The As(P) defect (site 1 of 2) in La4SbP2Se [P2/m] (on 1 of 8 sublattice sites) was studied in r2SCAN+D4, where its substitution energy equals 0.0 eV. Within rVV10, the In(Pb) defect (next to 3 Se) in PbCdSeTe [P1] (on 1 of 9 sublattice sites) is found to have a substitution energy of 0.2 eV.